formula & space group & functional & result \\
\hline
barium magnesium sulfide (BaMg₂S₃) & Cmc2₁ & r²SCAN & density 2.85 g/cm³; cohesive energy 4.24 eV/atom \\
Rb₃VO₂S₂ & Fmm2 & r2SCAN+rVV10 & density 3.21 g/cm³; energy above competing phases 35 meV/atom; cohesive energy 4.30 eV/atom \\